First-principles data

r2SCAN+rVV10 run on hydroxylated rutile SnO2(110), with 4.7 terminal OH and 4.7 bridging OH per nm², reaction O-Ga(NMe2)2* + H2O → O-Ga(NMe2)(OH)* + HNMe2 (co-reactant's ligand exchange; following O-H* + Ga(NMe2)3 → O-Ga(NMe2)2* + HNMe2; the grafted Ga is bonded to one O and one OH of the surface), 1.29 nm² cell (remark: a structure isn't fully relaxed; charge probably enters the slab's conduction band, so it's sensitive to the k-mesh and method; other bonds change too; sensitive to the slab's thickness; the reference surface relaxed to a lower form; the starting surface has a lower form; the surface rearranged as it relaxed) finished: change in zero-point energy on adsorption, before reaction = 0.04 eV
r2SCAN+rVV10 run on fluorinated α-Al2O3(0001), with 15.3 F per nm², ligand transfer F* + AlCl(CH3)2 → CH3* + AlFCl(CH3), which hands CH3 to a top Al atom (originally bonded to 3 O and 3 F; already with 2 CH3 in place of as many F), 1.37 nm² cell finished: ZPVE correction to the adsorption energy before reaction = 0.01 eV
r2SCAN+rVV10 run on Ge(111), with one H on each top Ge atom, etch step (*Ge)SiCl3 + Cl(g) → *Ge• + SiCl4(g) (Cl• breaking the last Si-Ge back bond, from the Si side), 1.25 nm² cell (remark: the gas has taken charge in one state, which semilocal DFT tends to put too low; without the halogen atom's spin-orbit coupling) finished: ZPVE correction to the adsorption energy before reaction = 0.01 eV
r2SCAN+rVV10 run on hydroxylated bixbyite In2O3(111) with 3.4×10¹⁴ cm⁻² bridging OH groups, reaction O-H* + Ga(NMe2)3 → O-Ga(NMe2)2* + HNMe2 (first ligand exchange), 1.78 nm² cell (remark: a more strongly bound state lies off this path) finished: change in zero-point energy on adsorption, before reaction = 0.09 eV
r2SCAN+rVV10 run on 2×2-reconstructed InN(0001) surface with N adatoms and H coverage, reaction AlCl3(g) + H* → AlCl2* + HCl(g) (exchange with a surface group; the molecule's Cl atom bonds to the surface group's H atom, and the rest of the molecule stays on the surface) at a surface N adatom, 1.30 nm² cell finished: change in zero-point energy on adsorption, before reaction = 0.02 eV, ZPE correction to the reaction energy, separated reactants → separated products = -0.12 eV
r2SCAN+rVV10 run on F-terminated Si(111) with one F per top-layer Si atom, etch step (*Si)3SiF + NF3(g) → (*Si)2SiF2 + *Si(NF2) (NF3 breaking the Si-Si back bond), 1.15 nm² cell finished: ZPVE correction to the adsorption energy before reaction = 0.02 eV
r2SCAN+rVV10 run on Si3N4 (amorphous, surface NH2: 4.3 nm⁻², surface NH: 4.3 nm⁻²), etch step (*N)2(*NH)SiF + HF(g) → (*N)2SiF2 + *NH2 (HF breaking the Si-N back bond (to *NH)), at the Si that starts bonded to F at 1.61, N at 1.70, N at 1.78 and N at 1.82 Å, whose 1.70 Å bond breaks, 1.16 nm² cell (remark: a proton is already shared or passed in the adsorbed state; one patch of a glass that a learned potential made; one site of one small amorphous model; the surface is metastable, as it has a lower form) finished: change in zero-point energy upon adsorption, before reaction = 0.06 eV
r2SCAN+rVV10 run on (01-12)-oriented InF3 surface, ligand transfer F* + AlCl(CH3)2 → Cl* + AlF(CH3)2, which hands Cl to a top In atom (originally bonded to 6 F; already with 1 Cl in place of as many F), 1.17 nm² cell finished: ZPVE correction to the adsorption energy before reaction = 0.02 eV
r2SCAN+rVV10 run on (2×1)-reconstructed Si0.5Ge0.5(100) surface with each dimer atom terminated by one chlorine atom, etch step H(g) → H (on the site's neighbour Ge), with the surface's Si-Ge parted (the first reaction of H• near the Si-Ge back bond of (*Ge)2SiCl2; once the site has reacted with 1 Cl2), near the site: one Ge that starts bonded to Si at 2.37, Si at 2.39, Si at 2.42 and Ge at 2.47 Å, 1.22 nm² cell (remark: includes the strain of a crowded layer; one random arrangement of the alloy) finished: change in zero-point energy upon adsorption, before reaction = 0.03 eV, zero-point energy correction to the reaction energy relative to the separated reactants = 0.18 eV
r2SCAN+rVV10 run on 4H-SiC(000-1):F (1 F per top C), etch step (*Si)3CF + HF(g) → (*Si)2CHF + *SiF (HF breaking the C-Si back bond), 0.98 nm² cell (remark: on the hexagonally stacked one of this polytype's two terraces) finished: change in zero-point energy upon adsorption, before reaction = 0.02 eV
r2SCAN+rVV10 run on otherwise clean AlSb(110), reaction H2(g) + Cl* → H* + HCl(g) (exchange with a surface group; the molecule's H atom bonds to the surface group's Cl atom, and the rest of the molecule stays on the surface) at a surface Al atom, a neighbouring Sb bears H, 1.61 nm² cell (remark: that state lies past the path's highest saddle) finished: change in zero-point energy on adsorption, before reaction = 0.06 eV
r2SCAN+rVV10 run on clean m-ZrO2 (001) surface, etch step Cl2(g) → Cl (on 1 O and 2 Zr) + Cl (on 1 Zr) (Cl2 breaking its Cl-Cl bond), 1.07 nm² cell (remark: the surface is metastable, as it has a lower form) finished: change in zero-point energy upon adsorption, before reaction = 0.02 eV